Mg2SiO4 (Fd-3m), Cd substituting for Si, 25% Cd; OFR2; net magnetic moment of the simulation cell (spin only) 1.999 Bohr magnetons; maximum local spin moment 0.370 Bohr magnetons
CoIrSi4 (P4/mmm); r2SCAN; cell length a 3.803 angstrom; cell parameter along the c axis 5.721 angstrom
Zr$_4$NbZn$_5$ (P4/mmm), (110) surface plane, 7.1 Å thick layer; PBEsol; density of states N(E) averaged over approximately E$_F$ ± 0.2 eV 1.013 states/eV per atom
HfCu$_2$Al (P6$_3$/mmc), Cu$_\text{i}^{0}$ center, 32-atom supercell, elemental reference states; TM (remark: doubtful: it includes the strain energy of another functional's geometry); formation enthalpy 0.03 eV